First-principles data

LDA gives ordered In₀.₅Ga₀.₅As [Cmmm] (remark: doubtful: it includes the strain energy of another functional's geometry) an energy of mixing from InAs and GaAs in the P42/mnm structure of 12.27 meV/atom.